First-principles data

DFT (PBEsol) run on cubic iridium (Ir) (No. 225), silver as a solute on the (111) face, Ag dopant occupying a surface Ir lattice site in the middle of the terrace, one dopant per 8.1 Å step length, non-reconstructed (332) vicinal slab, 12.5 Å terraces, close-packed B-step with a triangular microfacet (remark: converged only to about 0.04 eV) finished: change in the work function from the clean surface's = -0.05 eV